DFT results

We ran r²SCAN on a neutral Va_P center (site 5 of 5) in monoclinic Ba2P7I (P21/m, monoclinic) (40-atom cell) and found that its net spin moment of the cell is 1 μB and its largest spin moment on one atom is 0.330 μB. When the (11-20) face of rhombohedral rubidium calcium chloride (R3c, rhombohedral) (7.5 Å film) is calculated with BEEF-vdW, the electron affinity is 2.56 eV. When a N_S center (site 3 of 7) in a sheet of ordered WS1.4Se0.6 (1 in 14) is calculated with HSE06, the calculated widest gap near the Fermi level is 1.364 eV and the calculated gap between filled and empty levels is 0.000 eV. We ran PBEsol on the (100) face of tetragonal IrCs2Cl4Br2 (I4/mmm, tetragonal) (11.1 Å film) and found that its net magnetic moment is 0.11 μB/atom. When a slab model of the (101) surface of PdPt2Fe3 (about 10 Å thick ({301} on the underlying tetragonal axes)) is calculated with PBEsol, the lattice constant a is 2.684 Å, the lattice constant b is 11.44 Å, the mean distance to the nearest neighbour is 2.559 Å and the height between the outermost atoms is 9.379 Å. We ran rVV10 on a neutral Va_Se center (site 3 of 4) in trigonal Zr2Hf3S6Se4 (P3m1, trigonal) (45-atom cell, from the pure elements) and found that its formation energy is 2.89 eV. We ran HSE06 on the (10-11) surface of Sc4Co2Cu (R-3m) (11.2 Å film) and found that its density of states within about 0.2 eV of the Fermi level is 0.582 states/eV per atom. When the (11-20) surface of Sc4PtCu2Al (R-3m) (11.5 Å film) is calculated with r2SCAN+SOC (remark: doubtful: it includes the strain energy of another functional's geometry), the surface energy is 1.41 J/m2. We ran MS1 on a slab model of the (100) surface of Ag3Pd (about 12 Å thick ({0001} on the underlying hexagonal axes), with Au for the outermost Ag) and found that its density of states within about 0.2 eV of the Fermi level is 0.270 states/eV per atom. When the (10-10) surface of Pb6STe5 (P-3m1) (7.8 Å film) is calculated with PBEsol, the ionization energy is 4.66 eV. When an Y_Ca center in rhombohedral NiCaO3 (R-3c, rhombohedral) (1 in 8) is calculated with PET-OMAD-S (machine-learned potential), the substitution energy is -3.62 eV. We ran r²SCAN on Ta5Si3 (Fmmm) and found that its lattice constant a is 9.226 Å, its lattice constant b is 9.234 Å and its lattice constant c is 11.86 Å. We ran mBEEF on L12 Al3Dy and found that its formation energy is -0.42 eV/atom. We ran DD-PBE0 on a neutral Va_H center in cubic Cs4HF3 (Pm-3m, cubic) (32-atom cell) and found that its calculated widest gap near the Fermi level is 2.862 eV, its calculated gap between filled and empty levels is 2.316 eV, its net spin moment of the cell is 1 μB and its largest spin moment on one atom is 0.024 μB. When monoclinic Ti3Sc5As8 (Cm, monoclinic) is calculated with r²SCAN, the mean distance from Sc to its 6 nearest neighbours is 2.707 Å and the mean distance from Ti to its 6 nearest neighbours is 2.662 Å. We ran GFN1-xTB (tight binding) on monoclinic Ga6P5As (C2, monoclinic) and found that its volume is 22.7 Å³/atom. We ran r2SCAN+SOC on a Na_Ag center in cubic AgPd2Te4 (Fd-3m, cubic) (1 in 8) (remark: doubtful: it includes the strain energy of another functional's geometry) and found that its substitution energy is -0.83 eV. We ran PBEsol on trigonal Ir2LaMgGe2 (P-3m1, trigonal) and found that its lattice constant a is 4.327 Å, its lattice constant c is 6.869 Å, its density is 10.33 g/cm³, its mean distance to the nearest neighbour is 2.677 Å and its shortest distance between two atoms is 2.499 Å. We ran HSE06 on hexagonal Ag3Nb4 (P6/mmm, hexagonal) and found that its volume is 17.7 Å³/atom. We ran r²SCAN on a neutral Va_Sc center (8-fold site) in rhombohedral Cu2PtSc4Mg (R-3m, rhombohedral) (32-atom cell) and found that its density of states within about 0.4 eV of the Fermi level is 0.735 states/eV per atom. When a neutral Cr-on-Pd antisite in CrPd4Au4 (I4/mmm) (27-atom cell, from the pure elements) is calculated with MACE-MPA-0 (machine-learned potential) (remark: not the ground state), the formation energy is 0.48 eV. We ran HSE06 on the (100) surface of BaMg2AgZn (I4mm) (9.1 Å film) and found that its density of states within about 0.2 eV of the Fermi level is 0.517 states/eV per atom. When the (110) surface of Hf4CN3 (P4/mmm) (11.3 Å film) is calculated with MS0, the work function is 2.27 eV. When AlGa3S6 (Cm) is calculated with r²SCAN, the volume is 24.3 Å³/atom. When the (010) face of monoclinic ZnCd3S3Te (Cm, monoclinic) (8.3 Å film) is calculated with r²SCAN, the electron affinity is 3.85 eV. We ran PET-OMAD-S (machine-learned potential) on the (10-10) face of hexagonal NaICl2 (P63/mmc, hexagonal) (3.8 Å film) and found that its surface energy is 0.07 J/m2. We ran PBEsol on a Fe_Co center in rhombohedral IrCoF6 (R-3, rhombohedral) (1 in 4) and found that its density of states within about 0.4 eV of the Fermi level is 0.731 states/eV per atom, its spin polarisation near the Fermi level is -50.72 %, its net spin moment of the cell is 16.99 μB and its largest spin moment on one atom is 3.833 μB. When the (110) face of cubic CoIrTiSi (F-43m, cubic) (4.2 Å film) is calculated with r2SCAN+SOC (remark: not the ground state), the surface energy is 2.06 J/m2. We ran HSE06 on a Bi_Sb center (site 2 of 3) in triclinic Al2In2PSb3 (P1, triclinic) (1 in 12) and found that its calculated widest gap near the Fermi level is 0.742 eV and its calculated gap between filled and empty levels is 0.742 eV. When a slab model of the (100) surface of In5Ag4 (about 10 Å thick, with Sn for the outermost In) is calculated with PBEsol, the density of states within about 0.2 eV of the Fermi level is 0.362 states/eV per atom. When tetragonal FeMn4Ta5 (P4/mmm, tetragonal) is calculated with HSE06, the calculated band gap is 0.00 eV. We ran HSE06 on a Ga_In center in tetragonal InPt6W (P4/mmm, tetragonal) (1 in 4) and found that its substitution energy is -0.04 eV.